First-principles data

According to r²SCAN, the Hf3N4 (201) surface (space group Pnma, #62) (remark: may be polar) has a surface energy per unit area of 1.70 J/m².
According to r²SCAN+rVV10, the PtAg2 (001) surface (space group Cmcm, #63) has a surface energy per unit area of 1.70 J/m².
At the r²SCAN+rVV10 level, the Nb2VAl (210) surface (space group Fm-3m, #225) shows a surface energy per unit area of 2.42 J/m².
According to r²SCAN, the Na10LiAl11O22 (021) surface (space group Cm, #8) has a surface energy per unit area of 1.44 J/m².
According to r²SCAN, the Mg3Ni2 (221) surface (space group P4_132, #213) (no spin) has a surface energy per unit area of 1.14 J/m².
At the r²SCAN level, the Cd2Cr3IrS8 (10-11) surface (space group R-3m, #166) shows a surface energy per unit area of 1.02 J/m².
According to r²SCAN, the ThCr2Si2-type BaPd2As2 (102) surface has a surface energy per unit area of 0.61 J/m².
According to r²SCAN, the Ta2NiOs3Rh2 (113) surface (space group P-4m2, #115) (no spin) has a surface energy per unit area of 3.02 J/m².
At the r²SCAN level, the (10-11) surface of Ba3SnSeS3 (space group R3m) shows a surface energy per unit area of 0.33 J/m².
At the r²SCAN level, the LaTa3N6 (001) surface (space group P2_1/m, #11) (remark: may be polar) shows a surface energy per unit area of 1.07 J/m².
According to r²SCAN+rVV10, the Ag2CuPSe4 (100) surface (space group I-4, #82) has a surface energy per unit area of 0.52 J/m².
At the r²SCAN level, the BaLaAg10 (120) surface (space group Pmmm, #47) shows a surface energy per unit area of 0.80 J/m².
At the r²SCAN level, the Pd6Zn2B (311) surface (space group Fm-3m, #225) shows a surface energy per unit area of 1.48 J/m².
According to r²SCAN, the (010) surface of Zr7Sn16TcO47F (space group Cm) has a surface energy per unit area of 1.75 J/m².
At the r²SCAN level, the ordered Sn0.5Ge0.5O2 (001) surface (space group P2_1/c, #14) shows a surface energy per unit area of 1.25 J/m².
At the r²SCAN level, the CsBaCaH3S (112) surface (space group I4mm, #107) shows a surface energy per unit area of 0.42 J/m².
According to r²SCAN, the (101) surface of Ti2CO (space group I41/amd) has a surface energy per unit area of 1.82 J/m².
According to r²SCAN, the La8PdTa6MoO32 (010) surface (space group P1, #1) has a surface energy per unit area of 1.21 J/m².
According to r²SCAN, the NbP (10-10) surface (space group P-6m2, #187) has a surface energy per unit area of 2.44 J/m².
At the r²SCAN+rVV10 level, the (201) surface of Li3SbSe4 (space group Pna21) shows a surface energy per unit area of 0.36 J/m².
According to r²SCAN+rVV10, the (100) surface of realgar (As4S4) (space group P2_1/c, #14) has a surface energy per unit area of 0.17 J/m².
At the r²SCAN level, the Hf12O23 (11-1) surface (space group C2, #5) shows a surface energy per unit area of 1.31 J/m².
According to r²SCAN, the BeCoAlO4 (100) surface (space group Pnma, #62) (no spin) has a surface energy per unit area of 2.31 J/m².
At the GGA-PBEsol level, the Rb3Nb8O12 (001) surface (space group I4/mmm, #139) shows a surface energy per unit area of 0.15 J/m².